1. chlorine at the [11̄0] tilt Σ3 (111) symmetric coincidence-site-lattice grain boundary in BCC W, one impurity atom per 0.70 nm²: RPBE (remark: only its sign in r2SCAN was checked against measurements) change in ideal work of separation per segregant atom, Rice-Wang thermodynamic model, segregant at its most favourable site on either fracture surface (negative if embrittling) -4.98 eV
2. MgAl2O4 spinel [Fd-3m], Pd on Mg's site: hybrid DFT (HSE06) (remark: a charge may not be stable; the carriers may be the host's own) most positive thermodynamically stable charge state 2 e